Simulation summary

Crystal, Space group, Case, Theory, Remark, Result
CuIn₂PS₂, I4̄m2, -, PBEsol, doubtful, shear modulus (Hill average) 27.13 GPa; Young's modulus (Hill average) 72.25 GPa; elastic constant C11 121.0 GPa; elastic constant C12 36.92 GPa; elastic constant C13 59.63 GPa; elastic constant C33 90.22 GPa
InGa2Al2As5, Cm, +2% biaxial strain in the (001) plane, HSE06@PBE, -, computed smallest direct gap 1.232 eV